DFT results

formula & case & functional & remark & result \\
\hline
silicon-rich hydrogenated amorphous silicon nitride (SiN:H) with 13% H (modelled as Si52N56H16) & reaction Si-H + H2O → Si-OH + H2 of one molecule with one Si-H bond, at one 1.49 Å bond picked as typical, with the attacked Si bonded to 1 H, 1 N and 2 Si, and the leaving H to 1 Si, at the transition state & r²SCAN+rVV10 & the glass is a bond-switching model & ν_imag (rest of the glass frozen) 1299 cm^-1; Si–H distance (attacked atom to leaving atom) 1.61 angstrom; Si(attacked)–O(molecule) distance 1.85 angstrom; distance between the O of the molecule and the transferred H 1.18 angstrom; distance of the transferred hydrogen atom from the leaving hydrogen atom 1.11 angstrom \\
amorphous Si₂₈B₆P₄O₇₅ (BPSG, 3 B : 2 P : 14 Si) & reaction B-O + H2 → B-H + H-O of one molecule with one B-O bond, activated complex at one representative 1.35 Å bond, target B linked to 3 O, leaving-group O linked to 1 B and 1 Si at 142° to that bond & r²SCAN+rVV10 & the glass is a bond-switching model & ν_imag (rest of the glass frozen) 1269 cm^-1; B–O distance (attacked atom to leaving atom) 1.59 angstrom; B–H attack distance (target atom to the attacking atom of the molecule) 1.35 angstrom; interatomic distance between the reacting molecule's attacking H and the migrating H 1.06 angstrom; interatomic distance between the departing O and the migrating H 1.22 angstrom \\
methylated silica glass (SiCOH) with equal numbers of methyl groups and Si atoms (simulation cell Si₂₂C₂₂O₃₃H₆₆) & reaction Si-O + H2O → Si-OH + H-O of one molecule with one Si-O bond, at the saddle point for cleaving one typical 1.62 Å bond of a 168° Si–O–Si bridge, attacked Si center with 3 O and 1 C ligands, leaving O linked to 2 Si & r²SCAN+rVV10 & the glass is a bond-switching model & ν_imag (rest of the glass frozen) 523 cm^-1; Si–O distance (attacked atom to leaving atom) 2.11 angstrom; Si(attacked)–O(molecule) distance 1.77 angstrom; distance between the O of the molecule and the transferred H 1.08 angstrom; interatomic distance between the departing O and the migrating H 1.37 angstrom \\
glassy HfAl₂O₅ & reaction Al-O + H2O → Al-OH + H-O of one molecule with one Al-O bond, at one 1.71 Å bond picked for a low transition state, with the attacked Al bonded to 4 O, and the leaving O to 2 Al and 1 Hf at angles of 123° and 128° to the bond, at the transition state & r²SCAN+rVV10 & a learned potential made the glass; other bonds change too; the attacked bond doesn't fully break & ν_imag (rest of the glass frozen) 125 cm^-1; Al–O distance (attacked atom to leaving atom) 1.80 angstrom; Al(attacked)–O(molecule) distance 2.27 angstrom; distance between the O of the molecule and the transferred H 1.31 angstrom; interatomic distance between the departing O and the migrating H 1.13 angstrom \\
hydrogenated silicon nitride glass (SiN:H, H atomic fraction 20%) represented by Si₄₄N₆₂H₂₆ & reaction Si-N + H2O → Si-OH + H-N of one molecule with one Si-N bond, transition state for attack at the Si of one SiN4 unit, on a typical 1.76 Å bond whose leaving N is shared by 3 Si at 120° and 122° to it & r²SCAN+rVV10 & the glass is a bond-switching model; the attacked bond doesn't fully break & ν_imag (rest of the glass frozen) 304 cm^-1; Si–N distance (attacked atom to leaving atom) 1.93 angstrom; Si(attacked)–O(molecule) distance 1.95 angstrom; distance between the O of the molecule and the transferred H 1.34 angstrom; interatomic distance between the departing N and the migrating H 1.16 angstrom \\
glassy AlN & reaction Al-N + NH3 → Al-NH2 + H-N of one molecule with one Al-N bond, at one 1.9 Å bond picked as typical, with the attacked Al bonded to 4 N, and the leaving N to 4 Al at angles of 112°, 116° and 121° to the bond, at the transition state & r²SCAN+rVV10 & a learned potential made the glass; other bonds change too; the attacked bond doesn't fully break & ν_imag (rest of the glass frozen) 450 cm^-1; Al–N distance (attacked atom to leaving atom) 4.16 angstrom; Al(attacked)–N(molecule) distance 1.84 angstrom; distance between the N of the molecule and the transferred H 1.25 angstrom; interatomic distance between the departing N and the migrating H 1.22 angstrom \\
a-SiBCN containing 8 at.% H (Si₂₈B₂₄N₅₄C₈H₁₀ cell) & reaction Si-C + H2O → Si-OH + H-C of one molecule with one Si-C bond, at one 1.82 Å bond picked for a low transition state, with the attacked Si bonded to 3 N and 1 C, and the leaving C to 1 B and 2 Si at angles of 106° and 133° to the bond, at the transition state & r²SCAN+rVV10 & the glass is a bond-switching model; other bonds change too; the attacked bond doesn't fully break & ν_imag (rest of the glass frozen) 1106 cm^-1; Si–C distance (attacked atom to leaving atom) 1.89 angstrom; Si(attacked)–O(molecule) distance 2.17 angstrom; distance between the O of the molecule and the transferred H 1.30 angstrom; interatomic distance between the departing C and the migrating H 1.35 angstrom \\
a-SiO_x with x = 1.5 (simulation cell: Si₄₄O₆₆) & reaction Si-O + HF → Si-F + H-O of one molecule with one Si-O bond, at one typical 1.64 Å bond of the attacked SiO4 unit, leaving O shared by 2 Si with a bond angle of 124°, transition-state values & r²SCAN+rVV10 & the glass is a bond-switching model; the highest of 2 saddles & ν_imag (rest of the glass frozen) 720 cm^-1; Si–O distance (attacked atom to leaving atom) 1.78 angstrom; Si(attacked)–F(molecule) distance 1.98 angstrom; distance between the F of the molecule and the transferred H 1.23 angstrom; interatomic distance between the departing O and the migrating H 1.17 angstrom \\
a-SiCN:H (39 at.% H, Si₃₆N₂₂C₂₈H₅₄) & reaction Si-CH3 + HBr → Si-Br + CH4 of one molecule with one Si-CH3 bond, at one 1.87 Å bond picked for a low product, with the attacked Si bonded to 2 N and 2 C, and the leaving C to 3 H and 1 Si at angles of 110°, 111° and 113° to the bond, at the transition state & r²SCAN+rVV10 & the glass is a bond-switching model & ν_imag (rest of the glass frozen) 561 cm^-1; Si–C distance (attacked atom to leaving atom) 2.10 angstrom; Si(attacked)–Br(molecule) distance 3.59 angstrom; distance between the Br of the molecule and the transferred H 1.83 angstrom; interatomic distance between the departing C and the migrating H 1.29 angstrom \\
Si₃₀C₁₀O₅₅H₃₀ model of organosilicate glass (SiCOH) with a methyl-to-silicon ratio of 1:3 & reaction Si-CH3 + H2 → Si-H + CH4 of one molecule with one Si-CH3 bond, at one 1.83 Å bond picked for a low product, with the attacked Si bonded to 3 O and 1 C, and the leaving C to 3 H and 1 Si at angles of 110°, 111° and 112° to the bond, at the transition state & r²SCAN+rVV10 & the glass is a bond-switching model; other bonds change too & ν_imag (rest of the glass frozen) 1362 cm^-1; Si–C distance (attacked atom to leaving atom) 2.13 angstrom; Si–H attack distance (target atom to the attacking atom of the molecule) 1.68 angstrom; interatomic distance between the reacting molecule's attacking H and the migrating H 1.10 angstrom; interatomic distance between the departing C and the migrating H 1.40 angstrom \\
glassy Si₃N₄ & reaction Si-N + NH3 → Si-NH2 + H-N of one molecule with one Si-N bond, transition state for attack at the Si of one SiN4 unit, on a typical 1.84 Å bond whose leaving N is shared by 3 Si at 102° and 118° to it & r²SCAN+rVV10 & a learned potential made the glass; other bonds change too; the highest of 2 saddles; a higher saddle may lie on the way & ν_imag (rest of the glass frozen) 787 cm^-1; Si–N distance (attacked atom to leaving atom) 3.19 angstrom; Si(attacked)–N(molecule) distance 1.72 angstrom; distance between the N of the molecule and the transferred H 1.42 angstrom; interatomic distance between the departing N and the migrating H 1.15 angstrom \\
densified vitreous SiO₂ & reaction Si-O + HF → Si-F + H-O of one molecule with one Si-O bond, single site picked for low TS energy, d(Si–O) = 1.65 Å, attacked Si coordination 4 O, leaving O coordination 2 Si, ∠Si–O–Si = 124°, results at the TS & r²SCAN+rVV10 & the glass is a bond-switching model & ν_imag (rest of the glass frozen) 368 cm^-1; Si–O distance (attacked atom to leaving atom) 1.78 angstrom; Si(attacked)–F(molecule) distance 1.96 angstrom; distance between the F of the molecule and the transferred H 1.10 angstrom; interatomic distance between the departing O and the migrating H 1.27 angstrom \\
a-SiC:H with 42 at.% H (modeled as Si₄₀C₄₄H₆₀) & reaction Si-C + NH3 → Si-NH2 + H-C of one molecule with one Si-C bond, at one 1.91 Å bond picked for a low transition state and for a low product, with the attacked Si bonded to 1 H and 3 C, and the leaving C to 1 H and 3 Si at angles of 101°, 103° and 131° to the bond, at the transition state & r²SCAN+rVV10 & the glass is a bond-switching model & ν_imag (rest of the glass frozen) 173 cm^-1; Si–C distance (attacked atom to leaving atom) 2.89 angstrom; Si(attacked)–N(molecule) distance 1.94 angstrom; distance between the N of the molecule and the transferred H 1.03 angstrom; interatomic distance between the departing C and the migrating H 2.21 angstrom \\